cinnabar HgTe in P3121 was studied in HSE, where its bandgap calculated with the HSE06 hybrid functional equals 0.87 eV. In the lab, HgTe (zincblende, F-43m) shows a band gap of 0.0 eV (298 K, zero-gap, direct).
Within r²SCAN, antimonic oxide (Sb2O5) in C2/c, #15 is found to have a theoretical lowest direct bandgap of 2.17 eV.
BaSrI3 in P3m1 was studied in r²SCAN+rVV10, where its cell volume per atom equals 42.1 Å^3/atom.
BaGaSn in P3m1 was studied in r²SCAN, where its formation energy equals -0.66 eV per atom.